First-principles data

Q: What does r2SCAN give for InPt3Fe9LaSrSb36 (10-11) [#143] (spin polarisation off) (remark: may be polar)?
A: The surface energy is 1.0 J/m2.

Task: estimate the TASK result for Ti2Ba3O7 [#42].
Answer: calculated band gap 3.2 eV

Q: What does r2SCAN+rVV10 give for Bi8Cu3LiTe2 [#160]?
A: The shear modulus is 17 GPa and the Young's modulus is 45 GPa.

Q: What does r2SCAN give for KBaGeNbO6 [#216]?
A: The electronic permittivity by r2SCAN is 4.79.

Q: What does r2SCAN give for Rh3AcO6 [#12]?
A: The volume is 14 Å³/atom.

Q: What does r2SCAN give for HfO2 [Pbcn]?
A: The density is 9.51 g/cm³, the energy above competing phases is 27 meV/atom and the cohesive energy is 7.79 eV/atom.
In the lab, HfO2 (phase not stated) shows a density of 10.108 g/cm³ (X-ray diffraction) and a cohesive energy of 7.815 eV per atom (heats of formation).

Q: What does r2SCAN give for YO [P4/nmm]?
A: The net magnetic moment is 0.0 μB/atom.

Q: What does r2SCAN give for V5C2 [#15]?
A: The density is 6.25 g/cm³, the energy above competing phases is 42 meV/atom, the cohesive energy is 5.96 eV/atom and the states at Fermi level is 0.39 per eV per atom.

Task: estimate the r2SCAN result for RuRe14W [#187].
Answer: reflectance at 58.4 nm by TDDFT 49.5 %, reflectance at 30.4 nm by TDDFT 0.25 %, depth of absorption at 58.4 nm by TDDFT 4.0 nm and depth of absorption at 30.4 nm by TDDFT 33.5 nm

Q: What does r2SCAN+U give for Mo2WO6 [#136] (remark: without scattering by spins)?
A: The lattice thermal conductivity along a at 300 K by the Boltzmann equation in r2SCAN+U is 26.79 W/(m K), the lattice thermal conductivity along b at 300 K by the Boltzmann equation in r2SCAN+U is 26.79 W/(m K), the lattice thermal conductivity along c at 300 K by the Boltzmann equation in r2SCAN+U is 24.01 W/(m K), the lattice thermal conductivity in its best direction at 300 K by the Boltzmann equation in r2SCAN+U is 26.79 W/(m K) and the mean lattice thermal conductivity with one isotope of each element at 300 K by the Boltzmann equation in r2SCAN+U is 26.63 W/(m K).

Q: What does r2SCANh give for MgAl2GeAs4 [I-4]?
A: The formation energy is -0.5 eV/atom.

Q: What does r2SCAN give for calcite-type aluminum orthoborate (temperature: 300)?
A: The lattice thermal conductivity along c at 300 K by the Boltzmann equation in r2SCAN is 42.58 W/(m K).

Q: What does HSE06 with spin-orbit coupling where it matters, averaged at 300 K, over all directions give for indium monosulfide [#58]?
A: The mean hole mass in HSE06 is 0.58 mₑ.

Q: What does Boltzmann equation in r2SCAN give for SnCs4O4 [#14] (temperature: 300)?
A: The mean width of the phonons, as a share of their frequency, at 300 K by the Boltzmann equation in r2SCAN is 8.70 %.

Task: estimate the HSE06 result for Lu2IBr5 [F222] (temperature: 300).
Answer: lattice thermal conductivity in its best direction at 300 K by the Boltzmann equation in HSE06 0.57 W/(m K), mean lattice thermal conductivity with one isotope of each element at 300 K by the Boltzmann equation in HSE06 0.56 W/(m K), share of the heat-carrying phonons' scattering that is by four-phonon collisions at 300 K by the Boltzmann equation in HSE06 24.6 %, free path beyond which half of the heat is carried at 300 K by the Boltzmann equation in HSE06 28.2 nm, lattice thermal conductivity along a at 300 K by the Boltzmann equation in HSE06 0.55 W/(m K) and lattice thermal conductivity along b at 300 K by the Boltzmann equation in HSE06 0.57 W/(m K)

Q: What does r2SCAN give for NbTaCdO6 [#143]?
A: The volume is 13 Å³/atom.

Q: What does r2SCAN+rVV10 give for Ga8Sr4Ge15 [#146]?
A: The formation energy is -0.3 eV/atom.

Q: What does r2SCAN+rVV10 give for Si4B30As4P [#2]?
A: The calculated band gap is 2.6 eV.

Task: estimate the r2SCAN result for Pt4AsS7 [P2/m].
Answer: formation energy -0.4 eV/atom

Q: What does r2SCAN give for the (001) surface of Mg5Ag2Sb4 [P-42m]?
A: The surface energy is 0.5 J/m2.

Task: estimate the AMSET without the carriers' screening of phonons (r2SCAN's bands fitted to HSE06's, with spin-orbit coupling) result for ordered Cd0.5Zn0.5As0.5P0.5 [#19] (temperature: 600, bands: hse06, carriers: holes, doping: 19).
Answer: mobility of holes at 600 K by AMSET 73 cm²/(V s), mobility of holes at 600 K by AMSET along the second-best axis 67 cm²/(V s), share of polar phonons in the pure crystal's scattering of holes at 600 K 98 %, rate at which polar phonons scatter holes in the pure crystal at 600 K 60.2 per ps, mobility with 10¹⁹ holes per cm³ at 600 K by AMSET 63 cm²/(V s) and conductivity with 10¹⁹ holes per cm³ at 600 K by AMSET 101 S/cm

Task: estimate the r2SCAN result for Au5Sb7 [#164].
Answer: formation energy 0.0 eV/atom

Q: What does r2SCAN give for WIr2O6 [#136]?
A: The formation energy is -1.4 eV/atom.

Q: What does r2SCAN+U+rVV10 give for CsNi2CoO6 [P-31m]?
A: The density is 4.79 g/cm³ and the energy above competing phases is -22 meV/atom.

Task: estimate the phonons at Γ and the response to a field (r2SCAN+rVV10) result for ordered Mg0.25Cd0.75Sb2 [#21] (temperature: 600, bands: hse06, carriers: holes, doping: 19).
Answer: static permittivity, as AMSET was given it 23.0 and polar phonon's effective energy 11 meV

Task: estimate the r2SCAN result for Li5C16F3 [P321].
Answer: bulk modulus 127 GPa

Task: estimate the HSE06, on the structure from r2SCAN+U result for V4MgO9 [#85].
Answer: electronic permittivity 3.84

Q: What does r2SCAN+U give for MnCoBi2O6 [#146]?
A: The electrons' distance to the next band at their edge is 1.51 eV, the holes' least distance to the next band, among the states near their edge is 0.07 eV, the hole mass in the lightest direction is 2.61 mₑ, the hole mass in the heaviest direction is 5.03 mₑ, the distance from the holes' edge to the other spin's is 0.02 eV and the holes' distance to the next band at their edge is 0.34 eV.

Q: What does r2SCAN give for Ge2Si2OS7 [#88]?
A: The formation energy is -0.8 eV/atom.

Q: What does r2SCAN with the gap of HSE06, with independent particles give for ScMn3O6 [#2]?
A: The film's extinction coefficient k at 193 nm is 1.17 and the film's refractive index n at 193 nm is 2.36.

Q: What does rev-vdW-DF2 give for SrTl2Te2 [#129]?
A: The volume is 35 Å³/atom.

Q: What does r2SCAN give for Zn2LiGe (111) [#225] (remark: perhaps lowered by a distortion)?
A: The surface energy is 0.1 J/m2.